Simulation summary

HSE06 gives Ga_Bi in rhombohedral Bi2Se3 a shortest Ga–Se bond length, q = 0 of 2.45 Å and a displacement of Ga from the lattice site in charge state 0 of 0.55 Å.